{"compound": "NiAu3", "space_group": "P4/mmm", "system": "neutral C interstitial, 32-atom cell", "method": "mBEEF", "remark": "doubtful: the average over energy may be far from the value at the Fermi level itself, and can even change the other way", "density of states within about 0.4 eV of the Fermi energy [states/eV per atom]": 0.556}
{"compound": "Y2Rh3PdIn2", "space_group": "P3m1", "system": "neutral In-on-Y antisite (next to 6 In, 3 Pd and 5 Rh), 32-atom cell", "method": "HSE06", "density of states within about 0.4 eV of the Fermi energy [states/eV per atom]": 0.423}
{"compound": "NbIrCo", "space_group": "Cmcm", "method": "HSE06", "density of states within about 0.4 eV of the Fermi energy [states/eV per atom]": 0.536}
{"compound": "Zn6NiMn", "space_group": "P4/mmm", "system": "neutral Zn vacancy (site 2 of 2), 32-atom cell", "method": "r²SCAN+rVV10", "density of states within about 0.4 eV of the Fermi energy [states/eV per atom]": 0.358, "degree of spin polarisation around EF [%]": -13.90, "total magnetic moment per cell [Bohr magnetons]": 13.61, "maximum spin magnetic moment on a single atom [Bohr magnetons]": 3.647}
{"compound": "Al3NiTa2", "space_group": "R-3m", "system": "In substitutional on Al, 1 in 12", "method": "optB88-vdW", "density of states within about 0.4 eV of the Fermi energy [states/eV per atom]": 0.562}
{"compound": "TaFePt2", "space_group": "I4/mmm", "method": "r²SCAN", "density of states within about 0.4 eV of the Fermi energy [states/eV per atom]": 0.469, "degree of spin polarisation around EF [%]": -46.84, "maximum spin magnetic moment on a single atom [Bohr magnetons]": 2.904}
{"compound": "Co8MoNb3", "space_group": "P3m1", "method": "SOGGA", "density of states within about 0.4 eV of the Fermi energy [states/eV per atom]": 1.568, "degree of spin polarisation around EF [%]": -12.42, "maximum spin magnetic moment on a single atom [Bohr magnetons]": 1.180}
{"compound": "La6As2SeS3", "space_group": "C2/m", "system": "neutral S vacancy (site 1 of 2), 36-atom cell", "method": "HSE06", "density of states within about 0.4 eV of the Fermi energy [states/eV per atom]": 0.381}
{"compound": "PdRuLa2", "space_group": "Fm-3m", "system": "neutral antisite Pd on the La sublattice, 32-atom cell", "method": "HSE06", "density of states within about 0.4 eV of the Fermi energy [states/eV per atom]": 0.504}
{"compound": "Pt2LaMg2", "space_group": "P4/mmm", "method": "r²SCAN+D3(BJ)-ATM", "density of states within about 0.4 eV of the Fermi energy [states/eV per atom]": 0.495}
{"compound": "TiCoInSe3", "space_group": "P2_1/m", "system": "neutral In vacancy, 36-atom cell", "method": "HSE06", "density of states within about 0.4 eV of the Fermi energy [states/eV per atom]": 0.132, "degree of spin polarisation around EF [%]": 15.09, "total magnetic moment per cell [Bohr magnetons]": 11.36, "maximum spin magnetic moment on a single atom [Bohr magnetons]": 1.958}
{"compound": "Rh12Ir3Fe", "space_group": "P4/mmm", "method": "HSE03", "density of states within about 0.4 eV of the Fermi energy [states/eV per atom]": 0.876, "degree of spin polarisation around EF [%]": 1.70, "maximum spin magnetic moment on a single atom [Bohr magnetons]": 3.735}
{"compound": "Sr2AgGa3Ge4", "space_group": "C222", "system": "Sb substituting for Ge (site 1 of 3), 1 in 12", "method": "r²SCAN", "density of states within about 0.4 eV of the Fermi energy [states/eV per atom]": 0.289}
{"compound": "Ni5ZrAs", "space_group": "P4/mmm", "method": "MS0", "density of states within about 0.4 eV of the Fermi energy [states/eV per atom]": 0.429}
{"compound": "Ir7Ti4Si6", "space_group": "Im-3m", "system": "vanadium substitutional on Ti, 1 in 8", "method": "LDA", "density of states within about 0.4 eV of the Fermi energy [states/eV per atom]": 0.598, "degree of spin polarisation around EF [%]": 13.93, "total magnetic moment per cell [Bohr magnetons]": 1.751, "maximum spin magnetic moment on a single atom [Bohr magnetons]": 1.643}
{"compound": "SnAuAg", "space_group": "F-43m", "system": "neutral Au vacancy, 24-atom cell", "method": "MS-B86bl", "density of states within about 0.4 eV of the Fermi energy [states/eV per atom]": 0.380}